When Ni substitutionals on Si sites at the (131) TB in C54 TiSi$_{2}$ (1.37 at./nm² of solute, a < b < c) is calculated with r2SCAN meta-GGA (remark: not checked against measurements), the minimum E$_{seg}$ with respect to an equivalent bulk TiSi$_{2}$ site (negative if bound) is -1.24 eV.